formula	space group	system	theory	remark	result	experiment
tungsten triselenide	P4/nmm	-	optB88-vdW	doubtful: it relaxed to a cell whose proportions differ from the given one's by over 8%	density of states within about 0.2 eV of the Fermi energy 0.333 states/eV per atom; C11 71.41 GPa; C12 44.38 GPa; C13 8.05 GPa; C33 18.95 GPa; C44 -0.11 GPa	-
ordered AlTa₀.₅Nb₀.₅O₄	C222	at 3 GPa	PET-OMAD-S+D3(BJ) (machine-learned potential)	-	volume per atom 11 A^3/atom	-
β-Si3N4	P63/m	+4.5% shear strain between [1-100] and [11-20]	GFN1-xTB (tight binding)	-	me* 1.31 m₀	Si3N4 (amorphous): electron mass 0.5 m_e (film, approximate value)
FeCo₃	Pmm2	(001) in-plane biaxial strain of +1%	GGA-PBE	-	magnetization M 1.8 μ_B/atom	-